First-principles data

Within r²SCAN+rVV10, Cs2AgRhCl6 in P-3m1 is found to have a heat of formation of -1.50 eV per atom.
Within r2SCAN, orthorhombic KNaSe in Pnma is found to have a bulk modulus of 24 GPa.
Within r2SCAN, hexagonal Hf$_{3}$Cu$_{4}$Ge$_{2}$ in P$\bar{6}$2m is found to have an average volume per atom of 15.4 Å³ per atom.
orthorhombic KLiNiP$_{2}$ in Cmcm was studied in r2SCAN, where its magnetic moment equals 0.00 μB/atom.
Within r2SCAN, Mg2BeN2 in P21/c is found to have an average volume per atom of 10.6 Å³ per atom.
Within r2SCAN, K2TaNbSe6 in Cm is found to have a density of 4.83 g cm⁻³, a cohesion energy of 4.23 eV per atom and a DOS at the Fermi level of 0.06 per eV per atom.
Within r2SCAN, monoclinic Na$_{2}$TiO$_{2}$S in C2/c is found to have a density of 2.56 g cm⁻³, a signed distance to the hull of all other phases (positive above) of 25 meV/atom and a cohesion energy of 4.87 eV per atom.
orthorhombic Li$_{2}$Mn$_{3}$CuP$_{3}$ in Imm2 was studied in r2SCAN, where its average volume per atom equals 15.6 Å³ per atom.
tetragonal Ag$_{2}$HgO$_{2}$ in P4$_{1}$2$_{1}$2 was studied in r²SCAN+rVV10, where its density equals 9.51 g cm⁻³, its signed distance to the hull of all other phases (positive above) equals -16 meV/atom and its cohesion energy equals 2.85 eV per atom.
Rb2BeCo2S4 in P42/nnm was studied in r2SCAN, where its maximum atomic magnetic moment μ$_{max}$ equals 2.22 μB, its μ$_{0M}$ equals 0.00 T and its ferromagnetic stabilization energy relative to the lowest competing magnetic order equals -130 meV per magnetic atom.
orthorhombic EuNiGaAl$_{3}$ in Cmcm was studied in r2SCAN, where its computed bandgap energy equals 0.00 eV.
SnNi2Tm in P63/mmc, #194 was studied in r2SCAN, where its average volume per atom equals 16.6 Å³ per atom.
monoclinic Li$_{2}$ZrS$_{3}$ in C2/m was studied in PBE, where its heat of formation equals -1.50 eV per atom.
BaPa2O6 in P63/mcm was studied in r2SCAN, where its heat of formation equals -3.71 eV per atom.
cubic GaCr$_{4}$S$_{8}$ in F$\bar{4}$3m was studied in r2SCAN, where its heat of formation equals -0.95 eV per atom.
NaNiFeF6 in R3 was studied in PBE, where its density equals 3.55 g cm⁻³, its signed distance to the hull of all other phases (positive above) equals 14 meV/atom and its cohesion energy equals 4.13 eV per atom.